DFT results

crystal; symmetry; system; theory; remark; mean nearest-neighbour distance [Å]; slab thickness between the outermost nuclei [Å]; smallest interatomic separation [Å]
Bi2MnMgS4Br2(010) slab; C2/m, monoclinic; 7.8 Å thick; HSE06; not the ground state; 2.520; 6.401; 2.439